Simulation summary

crystal & system & theory & remark & result \\
\hline
process H2O + GeCl2(OH)(OGeH3) → GeH3(OH) + GeCl2(OH)2 in the aqueous phase & 1 M undissociated species in pure water, implicit solvent only & ωB97M-V/C-PCM//B3LYP-D4 & checked against only a few measurements & ΔG of reaction (25 °C) 0.9 kJ mol⁻¹ \\
aqueous reaction SiF3(N(SiH3)2) + H3PO4 → SiF3(OP(O)(OH)2) + SiH3(NHSiH3) & 1 M undissociated species in pure water, implicit solvent only & ωB97M-V/C-PCM//B3LYP-D4 & checked against only a few measurements & ΔG of reaction (25 °C) -17.0 kJ mol⁻¹ \\
formation of P(O)(OH)2(OB(OH)2) and B(OH)3 from H3PO4 and B(OH)2(OB(OH)2) in water & 1 M undissociated species in pure water, implicit solvent only & DLPNO-CCSD(T)/CBS//B3LYP-D4 plus ωB97M-V/SMD solvation & checked against only a few measurements & ΔG of reaction (25 °C) -1.3 kJ mol⁻¹ \\
the aqueous reaction SiF(CH3)2(OSiH3) + HF → SiF2(CH3)2 + SiH3(OH) & undissociated molecules at 1 mol/L in pure water, no explicit solvent & DLPNO-CCSD(T)/CBS//B3LYP-D4 plus ωB97M-V/SMD solvation & checked against only a few measurements; the continuum hydrates HF too weakly & ΔG of reaction (25 °C) -29.8 kJ mol⁻¹ \\
process H2O + SnH3(SiH3) → SiH3(OH) + SnH4 in the aqueous phase & 1 M undissociated species in pure water, implicit solvent only & PBE0-D3(BJ)/SMD//B3LYP-D4 & checked against only a few measurements & ΔG of reaction (25 °C) -42.0 kJ mol⁻¹ \\
H3PO4 + Si(OH)3(OB(OH)2) → Si(OH)3(OP(O)(OH)2) + B(OH)3 (aqueous phase) & 1 M undissociated species in pure water, implicit solvent only & DLPNO-CCSD(T)/CBS//B3LYP-D4 plus ωB97M-V/SMD solvation & checked against only a few measurements & ΔG of reaction (25 °C) -3.8 kJ mol⁻¹ \\
reaction HF + Zn(OH)(OIn(OH)2(H2O))(H2O)2 → In(OH)3(H2O) + ZnF(OH)(H2O)2 in water & 1 M undissociated species in pure water, implicit solvent only & ωB97M-V/SMD//B3LYP-D4 & checked against only a few measurements; the continuum hydrates HF too weakly & ΔG of reaction (25 °C) 4.4 kJ mol⁻¹; reaction electronic energy 38.9 kJ mol⁻¹ \\
process HF + Ti(OH)2(OOH)(NHTi(OH)3) → TiF(OH)2(OOH) + Ti(OH)3(NH2) in the aqueous phase & 1 M undissociated species in pure water, implicit solvent only & r²SCAN-D4/SMD//B3LYP-D4 & checked against only a few measurements; the continuum hydrates HF too weakly & ΔG of reaction (25 °C) -92.2 kJ mol⁻¹ \\
aqueous-phase reaction between H3PO4 and Si(OH)3(OSiH3) giving Si(OH)2(OSiH3)(OP(O)(OH)2) and H2O & 1 M undissociated species in pure water, implicit solvent only & r²SCAN-D4/SMD//B3LYP-D4 & checked against only a few measurements & ΔG of reaction (25 °C) 9.9 kJ mol⁻¹ \\
the aqueous reaction CH3COOH + Ge(OH)3(OGe(OH)3) → Ge(OH)3(OC(O)(CH3)) + Ge(OH)4 & undissociated molecules at 1 mol/L in pure water, no explicit solvent & PBE0-D3(BJ)/SMD//B3LYP-D4 & checked against only a few measurements & ΔG of reaction (25 °C) 6.3 kJ mol⁻¹ \\
process Si(OH)3(CH3) + H2O2 → Si(OH)3(OCH3) + H2O in the aqueous phase & 1 M undissociated species in pure water, implicit solvent only & ωB97M-V/SMD//B3LYP-D4 & checked against only a few measurements & ΔG of reaction (25 °C) -326.7 kJ mol⁻¹; reaction electronic energy -344.3 kJ mol⁻¹ \\
aqueous reaction HF + H10N6OSi4 (SMILES O[Si]12N[SiH]3N[SiH](N[SiH](N3)N1)N2) → H11FN6OSi4 (SMILES N[SiH]1N[SiH]2N[SiH](N1)N[Si](O)(F)N2) & 1 M undissociated species in pure water, implicit solvent only & ωB97M-V/SMD//B3LYP-D4 & checked against only a few measurements; the continuum hydrates HF too weakly & ΔG of reaction (25 °C) -123.2 kJ mol⁻¹; reaction electronic energy -162.6 kJ mol⁻¹ \\
aqueous reaction CH3C(O)OOH + H16OSi10 (SMILES O[SiH]1[SiH]2[SiH2][SiH]3[SiH2][SiH]([SiH2]2)[SiH2][SiH]1[SiH2]3) → CH3COOH + H16O2Si10 (SMILES O[Si]1(O)[SiH]2[SiH2][SiH]3[SiH2][SiH]([SiH2]2)[SiH2][SiH]1[SiH2]3) & 1 M undissociated species in pure water, implicit solvent only & LC-ωPBE-D3(BJ)/SMD//B3LYP-D4 & checked against only a few measurements & ΔG of reaction (25 °C) -437.3 kJ mol⁻¹ \\
the aqueous reaction H3PO4 + Ga(OH)2(OGaF(OH)(H2O))(H2O) → P(O)(OH)2(OGaF(OH)(H2O)) + Ga(OH)3(H2O) & undissociated molecules at 1 mol/L in pure water, no explicit solvent & PBE0-D3(BJ)/SMD//B3LYP-D4 & checked against only a few measurements & ΔG of reaction (25 °C) 4.1 kJ mol⁻¹ \\
process HF + InCl2(NH2)(H2O) → NH3 + InFCl2(H2O) in the aqueous phase & 1 M undissociated species in pure water, implicit solvent only & LC-ωPBE-D3(BJ)/SMD//B3LYP-D4 & checked against only a few measurements; the continuum hydrates HF too weakly & ΔG of reaction (25 °C) 10.5 kJ mol⁻¹ \\
process Si(CH3)3(OSiH3) + HCl → SiCl(CH3)3 + SiH3(OH) in the aqueous phase & 1 M undissociated species in pure water, implicit solvent only & ωB97M-V/SMD//B3LYP-D4 & checked against only a few measurements & ΔG of reaction (25 °C) -6.8 kJ mol⁻¹; reaction electronic energy -7.4 kJ mol⁻¹ \\
process Si(OH)3(CH2CH3) + HF → CH3(CH3) + SiF(OH)3 in the aqueous phase & 1 M undissociated species in pure water, implicit solvent only & ωB97M-V/SMD//B3LYP-D4 & checked against only a few measurements; the continuum hydrates HF too weakly & ΔG of reaction (25 °C) -141.0 kJ mol⁻¹; reaction electronic energy -136.1 kJ mol⁻¹ \\
reaction H2O + In(OH)2(NHInF(OH)(H2O))(H2O) → In(OH)2(NH2)(H2O) + InF(OH)2(H2O) in water & 1 M undissociated species in pure water, implicit solvent only & ωB97M-V/SMD//B3LYP-D4 & checked against only a few measurements & ΔG of reaction (25 °C) 5.7 kJ mol⁻¹; reaction electronic energy 33.3 kJ mol⁻¹ \\
process HF + V(O)(OH)2(OV(O)(OH)2) → V(O)F(OH)2 + V(O)(OH)3 in the aqueous phase & 1 M undissociated species in pure water, implicit solvent only & DLPNO-CCSD(T)/CBS//B3LYP-D4 plus ωB97M-V/SMD solvation & checked against only a few measurements; the continuum hydrates HF too weakly; a large T1 diagnostic & ΔG of reaction (25 °C) -8.3 kJ mol⁻¹ \\
aqueous reaction H3PO4 + Y(OH)2(OYF(OH)(H2O))(H2O) → YF(OH)(OP(O)(OH)2)(H2O) + Y(OH)3(H2O) & 1 M undissociated species in pure water, implicit solvent only & PBE0-D3(BJ)/SMD//B3LYP-D4 & checked against only a few measurements & ΔG of reaction (25 °C) -30.5 kJ mol⁻¹ \\
process HF + GeH(GeH3)3 → GeF(GeH3)3 + H2 in the aqueous phase & 1 M undissociated species in pure water, implicit solvent only & ωB97M-V/C-PCM//B3LYP-D4 & checked against only a few measurements & ΔG of reaction (25 °C) -21.1 kJ mol⁻¹ \\
process H2O2 + GeH(GeH3)2(SiH3) → H2O + GeH(GeH3)(SiH3)(OGeH3) in the aqueous phase & 1 M undissociated species in pure water, implicit solvent only & r²SCAN-D4/SMD//B3LYP-D4 & checked against only a few measurements & ΔG of reaction (25 °C) -326.0 kJ mol⁻¹ \\
aqueous reaction Si(NH2)3(N(CH3)2) + H3PO4 → CH3(NHCH3) + Si(NH2)3(OP(O)(OH)2) & 1 M undissociated species in pure water, implicit solvent only & LC-ωPBE-D3(BJ)/SMD//B3LYP-D4 & checked against only a few measurements & ΔG of reaction (25 °C) -107.4 kJ mol⁻¹ \\
process H2O + SiH3(GeH3) → H2 + GeH2(OH)(SiH3) in the aqueous phase & 1 M undissociated species in pure water, implicit solvent only & ωB97M-V/SMD//B3LYP-D4 & checked against only a few measurements & ΔG of reaction (25 °C) 6.1 kJ mol⁻¹; reaction electronic energy 19.5 kJ mol⁻¹ \\
reaction HF + In(OH)2(NHIn(OH)2(H2O))(H2O) → In(OH)2(NH2)(H2O) + InF(OH)2(H2O) in water & 1 M undissociated species in pure water, implicit solvent only & LC-ωPBE-D3(BJ)/SMD//B3LYP-D4 & checked against only a few measurements; the continuum hydrates HF too weakly & ΔG of reaction (25 °C) -49.3 kJ mol⁻¹ \\
the aqueous reaction HF + Sn(OH)3(OIn(OH)2(H2O)) → InF(OH)2(H2O) + Sn(OH)4 & undissociated molecules at 1 mol/L in pure water, no explicit solvent & ωB97M-V/SMD//B3LYP-D4 & checked against only a few measurements; the continuum hydrates HF too weakly & ΔG of reaction (25 °C) -43.4 kJ mol⁻¹; reaction electronic energy -18.6 kJ mol⁻¹ \\
process H2O2 + Si(GeH3)3(SiH2OH) → H2O + Si(GeH3)3(OSiH2OH) in the aqueous phase & 1 M undissociated species in pure water, implicit solvent only & r²SCAN-D4/SMD//B3LYP-D4 & checked against only a few measurements & ΔG of reaction (25 °C) -490.9 kJ mol⁻¹ \\
H2SO4 + Ta(O)(OH)2(OTa(O)(OH)2) → Ta(O)(OH)2(OS(O)2(OH)) + Ta(O)(OH)3 (aqueous phase) & 1 M undissociated species in pure water, implicit solvent only & r²SCAN-D4/SMD//B3LYP-D4 & checked against only a few measurements & ΔG of reaction (25 °C) -9.9 kJ mol⁻¹ \\
aqueous-phase reaction between Si(CH3)3(OSiF3) and H3PO4 giving SiF3(OP(O)(OH)2) and Si(OH)(CH3)3 & 1 M undissociated species in pure water, implicit solvent only & PBE0-D3(BJ)/SMD//B3LYP-D4 & checked against only a few measurements & ΔG of reaction (25 °C) 37.1 kJ mol⁻¹ \\
process CH3C(O)OOH + GeHF(GeH3)2 → CH3COOH + GeHF(GeH3)(OGeH3) in the aqueous phase & 1 M undissociated species in pure water, implicit solvent only & LC-ωPBE-D3(BJ)/SMD//B3LYP-D4 & checked against only a few measurements & ΔG of reaction (25 °C) -370.5 kJ mol⁻¹ \\
aqueous reaction CH3C(O)OOH + H14OSi9 (SMILES O[Si]12[SiH2][SiH]3[SiH2][SiH]([SiH2][SiH]1[SiH2]3)[SiH2]2) → CH3COOH + H14O2Si9 (SMILES O[Si]12O[SiH]3[SiH2][SiH]([SiH2][SiH]([SiH2]3)[SiH2]1)[SiH2]2) & 1 M undissociated species in pure water, implicit solvent only & PBE0-D3(BJ)/SMD//B3LYP-D4 & checked against only a few measurements & ΔG of reaction (25 °C) -481.5 kJ mol⁻¹ \\
process H2O + Si2H6 → SiH2(OH)(SiH3) + H2 in the aqueous phase & 1 M undissociated species in pure water, implicit solvent only & DLPNO-CCSD(T)/CBS//B3LYP-D4 plus ωB97M-V/SMD solvation & checked against only a few measurements & ΔG of reaction (25 °C) -47.4 kJ mol⁻¹ \\